crystal; symmetry; method; distance to the next valence band [eV]
Hf2Rh2BiSb; Pm; r²SCAN; 0.00
As4GeZn2; Pnma; r²SCAN; 0.04
AgHg(BF4)F2; P1; r²SCAN+rVV10; 0.13
La2NaPaS6; R3; r²SCAN+rVV10; 0.02
GeLiPdSc; F-43m; r²SCAN; 0.22
AsLi2PSr2; P-6m2; r²SCAN; 0.00
AlBaIO6; P312; r²SCAN; 0.02
NaBrO4·H2O; C2/c; r²SCAN; 0.00
C2H5N5; P2_1/c; r²SCAN+rVV10; 0.00
AgO3V; P2_1/m; r²SCAN; 0.00
Ac2N4W; C2/m; r²SCAN; 0.02
Tl2LaAcSe4; P2/m; r²SCAN+rVV10; 0.40
BiCs3O8V2; P-3m1; r²SCAN; 0.07
alpha-As2BaZn2; -; r²SCAN; 0.05
C16H16S2; P2_1/c; r²SCAN+rVV10; 0.00
DyNd3S8Tl4; R-3m; r²SCAN+rVV10; 0.61
GeHfO5Pb; C2/c; r²SCAN; 0.69
HoN5Sm4; I4; r²SCAN; 0.00
K2O8RbTbV2; P-3m1; r²SCAN; 0.00
H6NPSe2; Cmme; r²SCAN+rVV10; 0.22
Pb5V3O12F; P63/m; r²SCAN; 0.00
BrF4Li; C2/c; r²SCAN; 0.03
F6GaLa; R-3m; r²SCAN; 0.49
wurtzite AlSb; P6_3mc; r²SCAN+rVV10; 0.00
CsTlRuBr6; P312; r²SCAN+rVV10; 0.01
Mg2HgCdS4; I-42m; r²SCAN; 0.00
Cl8CsYZn2; R-3; r²SCAN+rVV10; 0.00
AlMgNpO6; P-31c; r²SCAN; 0.36
SrGeO3; R-3; r²SCAN; 0.02
P6PdSr; C2/m; r²SCAN; 0.66
CaCl6KRb3; R-3c; r²SCAN+rVV10; 0.00
C28H24N2O4S2; P-1; r²SCAN+rVV10; 0.50